{"formula": "kotoite (trimagnesium diborate)", "xc": "r2SCAN, averaged at 300 K", "mean hole mass [mₑ]": 4.74}
{"formula": "tetragonal MgNaAs", "sg": "P4/nmm", "xc": "a calculation of effective masses (r2SCAN on HSE06's structure, without spin-orbit coupling)", "mean hole mass [mₑ]": 0.67, "density-of-states mass of the electrons [mₑ]": 0.17, "electron mass in the lightest direction [mₑ]": 0.14, "electron mass in the heaviest direction [mₑ]": 0.26, "electrons' distance to the next band at their edge [eV]": 0.51, "density-of-states mass of the holes [mₑ]": 3.28}
{"formula": "orthorhombic AlReSi", "sg": "Fmm2", "xc": "r2SCAN, averaged at 300 K", "mean hole mass [mₑ]": 0.31}
{"formula": "monoclinic Mn₂ThBa₂Sb₄", "sg": "C2/m", "xc": "r2SCAN, averaged at 300 K", "mean hole mass [mₑ]": 0.45}